Computed values

TaLi₃Se₄ [I4̄2m, no. 121] / HSEsol / calculated E_gap 3.11 eV